crystal	space group	case	functional	resistivity times mean free path, ρλ (along c) [10⁻¹⁶ Ω m²]
CaNi₂P₂	I4/mmm	-	DFT (PBEsol)	9.730
TiNb₂CN₂	P3̄m1	-	DFT (PBE)	6.877
AlB2-type HfB₂	P6/mmm	-	AM05	23.43
Nb2TiN3	I4/mmm	on the lattice of Hf2TiN3	DFT (PBEsol)	7.196
RhRu₂Al₃	P3̄m1	-	DFT (PBE)	10.02
AlNi	P3m1	-	DFT (PBE)	15.06
alpha-Ta2C	P-3m1	at 15 GPa	DFT (PBE)	19.49
LaRu₂P₂	I4/mmm	using the LaNi₂P₂ cell parameters	DFT (PBEsol)	10.39
Cu₂Al₃	R3̄m	-	DFT (PBEsol)	13.26
hcp Ag	-	-	DFT (PBE)	9.012
Ta₂NbN₃	P6̄	-	DFT (PBE)	36.77
LaPd2Ge2	I4/mmm	on the lattice of LaNi2Ge2	DFT (PBEsol)	7.968